DFT results

- ML SnSe2/ML Ga2Se3 vdW heterostructure (Ga2Se3 in the polar α-In2Se3 phase), 1×1 on 1×1 supercell, polar layer strained to match, polarization pointing away from SnSe2, which sits on the sixfold-coordinated side: r2SCAN+rVV10 (remark: not checked against measurements) electrostatic potential difference (top vacuum minus bottom vacuum) -1.254 V